rhombohedral AlF₃, Sr_Al center; DD-RSH-CAM (remark: this charge state isn't settled); nearest-neighbour Sr–F distance, charge state +3: 2.19 Å; off-centre displacement of the Sr atom at charge +3: 1.18 Å; nearest-neighbour Sr–F distance, charge state +2: 2.20 Å; off-centre displacement of the Sr atom at charge +2: 0.90 Å; nearest-neighbour Sr–F distance, charge state +1: 2.22 Å; off-centre displacement of the Sr atom at charge +1: 0.90 Å